Q: What does rev-vdW-DF2 with HSE06 band edges give for Si on Te's site in rhombohedral Sb2Te3 (R-3m) (on the 3a site with 6 Sb neighbours at a mean 3.17 Å, with the pure elements as reservoirs) (remark: an unsure finite-size correction; not checked against measurements)?
A: The defect formation energy at mid-gap is 1.21 eV and the stable charge state q at midgap EF is -2 e.

Task: estimate the rev-vdW-DF2 with HSE06 band edges result for a tantalum atom occupying a zirconium lattice site (TaZr) in Pb₂ZrTiO₆ (lead zirconium titanium oxide) (R3m) (with the pure elements as reservoirs) (remark: not checked against measurements).
Answer: defect formation energy at mid-gap 0.68 eV and stable charge state q at midgap EF 1 e

Task: estimate the HSE06 result for a nitrogen atom occupying an oxygen lattice site (NO) in ferroelectric LiTaO₃ (R3c) (with the pure elements as reservoirs) (remark: not checked against measurements).
Answer: defect formation energy at mid-gap 4.81 eV, stable charge state q at midgap EF -1 e, ΔEf(q = +4) with the Fermi energy at the VBM -3.74 eV and ΔEf(q = -1) with the Fermi energy at the VBM 7.55 eV

Task: estimate the HSE06 result for interstitial Ta in monoclinic HfO2 (P21/c) (with the pure elements as reservoirs) (remark: a lower state may be missing; a hybrid suits this metal reservoir poorly; not checked against measurements).
Answer: defect formation energy at mid-gap 3.06 eV, stable charge state q at midgap EF 4 e, ΔEf(q = +4) with the Fermi energy at the VBM -8.31 eV, ΔEf(q = +3) with the Fermi energy at the VBM -5.26 eV, ΔEf(q = +2) with the Fermi energy at the VBM -1.91 eV and ΔEf(q = +1) with the Fermi energy at the VBM 2.20 eV

Q: What does r2SCAN with HSE06 band edges give for a chlorine interstitial (Clᵢ) in inverse spinel Zn₂SnO₄ (P4₁22) (with the pure elements as reservoirs) (remark: a lower state may be missing; not checked against measurements)?
A: The defect formation energy at mid-gap is 2.97 eV and the stable charge state q at midgap EF is 1 e.

Task: estimate the HSE06 result for C on Al's site in Al7BN8 (Cm) (an ordered alloy, on the 4b site with 4 N neighbours at a mean 1.90 Å, with the pure elements as reservoirs) (remark: not checked against measurements).
Answer: defect formation energy at mid-gap 5.66 eV, stable charge state q at midgap EF 1 e, ΔEf(q = +1) with the Fermi energy at the VBM 3.13 eV and ΔEf(q = -1) with the Fermi energy at the VBM 9.93 eV

Q: What does r2SCAN with HSE06 band edges give for Ti on In's site in ZnInGaO4 (R3m) (with the pure elements as reservoirs) (remark: not checked against measurements)?
A: The defect formation energy at mid-gap is -4.61 eV and the stable charge state q at midgap EF is 1 e.

Task: estimate the rev-vdW-DF2 with HSE06 band edges result for a rhodium atom occupying a titanium lattice site (RhTi) in anatase TiO₂ (with the pure elements as reservoirs) (remark: not checked against measurements).
Answer: defect formation energy at mid-gap 8.35 eV and stable charge state q at midgap EF 0.00 e

Q: What does rev-vdW-DF2 with HSE06 band edges give for an yttrium atom occupying a tellurium lattice site (YTe) in alpha-TeO₂ (P4₁2₁2) (with the pure elements as reservoirs) (remark: not converged with the cell's size; not checked against measurements)?
A: The defect formation energy at mid-gap is -6.74 eV and the stable charge state q at midgap EF is -1 e.

Q: What does rev-vdW-DF2 with HSE06 band edges give for Si on S's site in wurtzite CdS (P63mc) (with the pure elements as reservoirs) (remark: not checked against measurements)?
A: The defect formation energy at mid-gap is 4.18 eV and the stable charge state q at midgap EF is 0.00 e.

Task: estimate the r2SCAN with HSE06 band edges result for an arsenic interstitial (Asᵢ) in diamond-cubic Ge (with the pure elements as reservoirs) (remark: an unsure finite-size correction; a lower state may be missing; not checked against measurements).
Answer: defect formation energy at mid-gap 3.88 eV and stable charge state q at midgap EF 0.00 e

Task: estimate the HSE06 result for a lithium interstitial (Liᵢ) in WO₃ (tungsten oxide) (P2₁/c) (with the pure elements as reservoirs) (remark: a lower state may be missing; not checked against measurements).
Answer: defect formation energy at mid-gap -3.61 eV, stable charge state q at midgap EF 1 e, ΔEf(q = +1) with the Fermi energy at the VBM -5.17 eV and ΔEf(q = 0) with the Fermi energy at the VBM -2.16 eV

Q: What does rev-vdW-DF2 with HSE06 band edges give for a silver interstitial (Agᵢ) in bixbyite Y₂O₃ (with the pure elements as reservoirs) (remark: a lower state may be missing; not checked against measurements)?
A: The defect formation energy at mid-gap is 3.46 eV and the stable charge state q at midgap EF is 1 e.

Q: What does rev-vdW-DF2 with HSE06 band edges give for an iron interstitial (Feᵢ) in HfZrO₄ (hafnium zirconium oxide) (P1̄) (an ordered alloy, with the pure elements as reservoirs) (remark: a lower state may be missing; not checked against measurements)?
A: The defect formation energy at mid-gap is 2.08 eV and the stable charge state q at midgap EF is 2 e.

Q: What does r2SCAN with HSE06 band edges give for a titanium interstitial (Tiᵢ) in cubic BAs (with the pure elements as reservoirs) (remark: a lower state may be missing; not checked against measurements)?
A: The defect formation energy at mid-gap is 3.69 eV and the stable charge state q at midgap EF is 1 e.

Task: estimate the r2SCAN with HSE06 band edges result for a nickel atom occupying a gallium lattice site (NiGa) in alpha-Ga₂O₃ (with the pure elements as reservoirs) (remark: not checked against measurements).
Answer: defect formation energy at mid-gap 2.96 eV and stable charge state q at midgap EF -1 e

Q: What does rev-vdW-DF2 with HSE06 band edges give for Ga on Cd's site in wurtzite CdSe (P63mc) (with the pure elements as reservoirs) (remark: not checked against measurements)?
A: The defect formation energy at mid-gap is -0.34 eV and the stable charge state q at midgap EF is 1 e.

Q: What does rev-vdW-DF2 with HSE06 band edges give for a boron interstitial (Bᵢ) in α-As₂Se₃ (with the pure elements as reservoirs) (remark: a lower state may be missing; not checked against measurements)?
A: The defect formation energy at mid-gap is 1.15 eV and the stable charge state q at midgap EF is 1 e.

Task: estimate the HSE06 result for a germanium atom occupying a phosphorus lattice site (GeP) in zinc-blende InP (F4̄3m) (with the pure elements as reservoirs) (remark: not checked against measurements).
Answer: defect formation energy at mid-gap 1.60 eV, stable charge state q at midgap EF -1 e, ΔEf(q = 0) with the Fermi energy at the VBM 1.93 eV and ΔEf(q = -1) with the Fermi energy at the VBM 2.30 eV

Q: What does rev-vdW-DF2 with HSE06 band edges give for an arsenic atom occupying a silicon lattice site (AsSi) in zinc-blende GeSi (with the pure elements as reservoirs) (remark: not checked against measurements)?
A: The defect formation energy at mid-gap is 0.34 eV and the stable charge state q at midgap EF is 1 e.

Task: estimate the HSE06 result for interstitial Co in GaAl7N8 (Cm) (an ordered alloy, with the pure elements as reservoirs) (remark: a lower state may be missing; a hybrid suits this metal reservoir poorly; not checked against measurements).
Answer: defect formation energy at mid-gap 4.09 eV, stable charge state q at midgap EF 1 e, ΔEf(q = +3) with the Fermi energy at the VBM 0.02 eV, ΔEf(q = +2) with the Fermi energy at the VBM 0.18 eV, ΔEf(q = +1) with the Fermi energy at the VBM 1.47 eV and ΔEf(q = 0) with the Fermi energy at the VBM 5.60 eV

Task: estimate the HSE06 result for an argon interstitial (Arᵢ) in tetragonal rutile SnO₂ (with the pure elements as reservoirs) (remark: a lower state may be missing; not checked against measurements).
Answer: defect formation energy at mid-gap 7.86 eV, stable charge state q at midgap EF 0.00 e, ΔEf(q = +2) with the Fermi energy at the VBM 5.08 eV and ΔEf(q = 0) with the Fermi energy at the VBM 7.86 eV

Q: What does HSE06 give for interstitial K in 4H-SiC (P63mc) (with the pure elements as reservoirs) (remark: a lower state may be missing; not checked against measurements)?
A: The defect formation energy at mid-gap is 12.19 eV, the stable charge state q at midgap EF is 1 e and the ΔEf(q = +1) with the Fermi energy at the VBM is 10.62 eV.

Task: estimate the HSE06 result for Ge on Al's site in YAG (Y3Al5O12) (Ia-3d) (on the 24d site with 4 O neighbours at a mean 1.77 Å, with the pure elements as reservoirs) (remark: not checked against measurements).
Answer: defect formation energy at mid-gap 3.50 eV, stable charge state q at midgap EF 1 e, ΔEf(q = +1) with the Fermi energy at the VBM 0.36 eV and ΔEf(q = -1) with the Fermi energy at the VBM 11.13 eV

Task: estimate the HSE06 result for a lanthanum atom occupying an aluminum lattice site (LaAl) in ScAl₇N₈ (scandium aluminum nitride) (Cm) (an ordered alloy, on the 2a site with 4 N neighbours at a mean 1.91 Å, with the pure elements as reservoirs) (remark: a hybrid suits this metal reservoir poorly; not checked against measurements).
Answer: defect formation energy at mid-gap 2.42 eV, stable charge state q at midgap EF 0.00 e, ΔEf(q = +1) with the Fermi energy at the VBM 1.87 eV, ΔEf(q = 0) with the Fermi energy at the VBM 2.42 eV and ΔEf(q = -1) with the Fermi energy at the VBM 7.69 eV

Q: What does HSE06 give for a zinc interstitial (Znᵢ) in c-BN (with the pure elements as reservoirs) (remark: a lower state may be missing; not checked against measurements)?
A: The defect formation energy at mid-gap is 14.75 eV, the stable charge state q at midgap EF is 2 e and the ΔEf(q = +2) with the Fermi energy at the VBM is 8.96 eV.

Q: What does r2SCAN with HSE06 band edges give for Ti on Al's site in CuAu-ordered GaAlAs2 (P-4m2) (an ordered alloy, with the pure elements as reservoirs) (remark: not checked against measurements)?
A: The defect formation energy at mid-gap is 0.79 eV and the stable charge state q at midgap EF is 0.00 e.

Task: estimate the rev-vdW-DF2 with HSE06 band edges result for interstitial Ag in alpha-GeTe (R3m) (with the pure elements as reservoirs) (remark: a lower state may be missing; not checked against measurements).
Answer: defect formation energy at mid-gap 1.42 eV and stable charge state q at midgap EF 1 e

Q: What does HSE06 give for an arsenic atom occupying a nitrogen lattice site (AsN) in β-Si₃N₄ (on the 6h site with 3 Si neighbours at a mean 1.74 Å, with the pure elements as reservoirs) (remark: not checked against measurements)?
A: The defect formation energy at mid-gap is 5.95 eV, the stable charge state q at midgap EF is 0.00 e, the ΔEf(q = +2) with the Fermi energy at the VBM is 4.05 eV, the ΔEf(q = 0) with the Fermi energy at the VBM is 5.95 eV and the ΔEf(q = -2) with the Fermi energy at the VBM is 15.78 eV.

Task: estimate the HSE06 result for an antimony atom occupying an aluminum lattice site (SbAl) in InAl₇N₈ (indium aluminum nitride) (Cm) (an ordered alloy, on the 2a site with 4 N neighbours at a mean 1.91 Å, with the pure elements as reservoirs) (remark: not checked against measurements).
Answer: defect formation energy at mid-gap 5.56 eV, stable charge state q at midgap EF 2 e, ΔEf(q = +2) with the Fermi energy at the VBM 1.01 eV, ΔEf(q = +1) with the Fermi energy at the VBM 3.77 eV, ΔEf(q = 0) with the Fermi energy at the VBM 6.60 eV and ΔEf(q = -1) with the Fermi energy at the VBM 11.03 eV

Q: What does HSE06 give for a silicon atom occupying a phosphorus lattice site (SiP) in In₄AsP₃ (P4̄3m) (an ordered alloy, with the pure elements as reservoirs) (remark: not checked against measurements)?
A: The defect formation energy at mid-gap is 1.78 eV, the stable charge state q at midgap EF is -1 e and the ΔEf(q = -1) with the Fermi energy at the VBM is 2.36 eV.

Q: What does HSE06 give for Bi on Al's site in wurtzite AlN (P63mc) (with the pure elements as reservoirs) (remark: not checked against measurements)?
A: The defect formation energy at mid-gap is 7.77 eV, the stable charge state q at midgap EF is 0.00 e, the ΔEf(q = +2) with the Fermi energy at the VBM is 3.20 eV, the ΔEf(q = +1) with the Fermi energy at the VBM is 5.15 eV, the ΔEf(q = 0) with the Fermi energy at the VBM is 7.77 eV and the ΔEf(q = -1) with the Fermi energy at the VBM is 12.57 eV.